Within DFT (r2SCAN), Ag2Be15Ca2 [R-3m] is found to have a volume of 11.5 Å³/atom. Na2NiRhGe2 [P-4m2] was studied in DFT (PBEsol), where its density equals 5.30 g/cm³ and its states at Fermi level equals 0.61 per eV per atom. Within r2SCAN+rVV10, P3Te2Zr4 [R3m] is found to have a volume of 22.2 Å³/atom. Tc4W [I4/m] was studied in time-dependent LDA, where its main peak of electron energy loss by TDDFT equals 27.3 eV.